Calculated properties

Crystal  Symmetry  Method  Compression modulus [GPa]
Sc₆Se₅  C2/m  r2SCAN  78
CsLa₃SnTe₃  P2₁/m  r2SCAN  35
TaNbSn  P4/nmm  r2SCAN  153
ordered Fe₃Sb₁.₅As₀.₅  P6₃/m  r2SCAN  69
La₂C₂As  Cmmm  r2SCAN  79
Ca2La3Ge3  P63/mcm  PBEsol  50
RbTaMoSeS₃  Pmm2  r2SCAN+rVV10  55
TaVB₂  Cmcm  r2SCAN  294